Simulation summary

When cubic ferrosoferric oxide is calculated with DFT (PBEsol), the maximum spin magnetic moment on a single atom is 3.357 μ_B. Experiment gives it an ordered moment of 4 μB (powder, for Fe, 298 K, A (tetrahedral) site, room temperature uncertain).
We ran SevenNet-l3i5 (machine-learned potential) on orthorhombic GaSc6N7 (Immm) ((001) biaxial strain, ε = +1%) and found that its ΔE vs. the undeformed cell is 2.920 meV atom⁻¹ and its mean in-plane normal stress in the tension-positive convention is 4.082 GPa.
When orthorhombic SnSiO4 (Cmmm) ((001) biaxial strain, ε = +2%) is calculated with DFT (PBEsol), the lattice parameter a is 6.400 Å, the unit-cell parameter b is 6.564 Å, the lattice parameter c is 2.920 Å, the density is 5.707 g cm⁻³, the average nearest-neighbor distance is 1.857 Å and the min. Si–1NN distance is 1.800 Å.
When CdZnSeTe (R3m) is calculated with DFT (PBEsol), the density is 7.083 g cm⁻³, the average nearest-neighbor distance is 2.754 Å, the lattice parameter a is 3.946 Å, the lattice parameter c is 20.04 Å and the mean distance between the cadmium site and the 6 closest atoms is 2.904 Å.